formula  system  method  remark  segregation energy from a substitutional site in bulk Cu (negative if bound) [eV]
Si-doped Σ9 (221)[1$\bar{1}$0] symmetric tilt grain boundary of fcc Cu  solute replacing Cu at 1.6 Å from the GB plane, coverage of 1 atom per 0.77 nm²  r2SCAN meta-GGA  this method missed its lab check  -0.06
Bi segregant at the N-terminated Cu(111)/WC-type TaN(0001) coincidence interface  solute at the most open of the Cu sites, 0.66 nm² of interface per solute, matching 4:3 surface unit cells, rotated 30°, TaN at -0.6% and -0.6% strain  r2SCAN meta-GGA  not checked against measurements; an idealized interface, with no sites tried inside the TaN  0.15